Calculated properties

Formula	Symmetry	Case	Method	Defect formation enthalpy ΔH<sub>f</sub> [eV]
tetragonal In<sub>4</sub>Ga<sub>3</sub>AlN<sub>8</sub> (indium gallium aluminum nitride)	No. 81	neutral N self-interstitial (N<sub>i</sub>), 32-atom cell, chemical potentials of the pure elements	SevenNet-l3i5 (machine-learned potential)	2.84